First-principles data

Q: What does HSE give for the point defect Au_Ag (next to 1 Ag, 1 In and 7 La) in Ag3InLa3 (P-1, #2) (1 of 12 replaced)?
A: The substitutional energy is -1.07 eV.

Task: estimate the PET-OMAD-S (machine-learned potential) result for the point defect Se_P (site 2 of 2) in P3S4Sc8 (C2/m, #12) (1 of 6 replaced).
Answer: substitutional energy -0.22 eV

Task: estimate the PET-OMat-S (machine-learned potential) result for the point defect Pb_Sn in Cu4MgSn (F-43m, #216) (1 of 4 replaced).
Answer: substitutional energy 0.63 eV

Q: What does HSE06+D3(BJ) give for Se substituting for Cl (site 1 of 3) in Ru2Cl5Br (Amm2) (1 in 20) (remark: doubtful: it includes the strain energy of another functional's geometry)?
A: The substitutional energy is 0.97 eV.

Q: What does GGA-PBEsol give for Cd substituting for Ga in Ga3VO7 (R3m) (1 in 9)?
A: The substitutional energy is 3.89 eV.

Q: What does TM give for the point defect Bi_Sb (site 1 of 3) in Al2AsSb (Cm, #8) (1 of 8 replaced) (remark: doubtful: it includes the strain energy of another functional's geometry)?
A: The substitutional energy is 0.52 eV.

Task: estimate the PET-OMat-S (machine-learned potential) result for Al substituting for In (next to 1 N) in In4NPAs2 (Pmm2) (1 in 16).
Answer: substitutional energy -1.04 eV

Task: estimate the r²SCAN result for the point defect W_Si in thortveitite-type YDS (1 of 6 replaced).
Answer: substitutional energy 5.38 eV

Task: estimate the PET-OMat-S (machine-learned potential) result for the point defect Ag_Au (8-fold site) in Au6Mg (P4/mmm, #123) (1 of 24 replaced).
Answer: substitutional energy 0.08 eV

Task: estimate the r²SCAN+SOC result for the point defect In_Si (next to 1 Mo, 5 Pt and 2 Si) in MoPt2Si3 (Pmc2_1, #26) (1 of 12 replaced).
Answer: substitutional energy 1.03 eV

Q: What does GGA-PBEsol give for the point defect Ge_Sb in Cu3Sb4Y3 (I-43d, #220) (1 of 16 replaced)?
A: The substitutional energy is 0.80 eV.

Q: What does SevenNet-0 (machine-learned potential) give for Sb substituting for Cr in L12 CrPt3 (Pm-3m) (1 in 8)?
A: The substitutional energy is 0.26 eV.

Q: What does r²SCAN give for the point defect Pb_Sn in Au5Sn (R32, #155) (1 of 4 replaced)?
A: The substitutional energy is 0.25 eV.

Task: estimate the GGA-PBEsol result for Cd substituting for Sn in Sc6PtSn2 (P31m) (1 in 12).
Answer: substitutional energy 1.35 eV

Task: estimate the WC result for the point defect Bi_Sn (11-fold site) in Rh3Sc2Sn2 (R3m, #160) (1 of 8 replaced) (remark: doubtful: it includes the strain energy of another functional's geometry).
Answer: substitutional energy 0.41 eV

Task: estimate the r²SCAN result for the point defect Zn_Sc in B1 scandium monosulphide (1 of 16 replaced) (remark: doubtful: it includes the strain energy of another functional's geometry).
Answer: substitutional energy 2.97 eV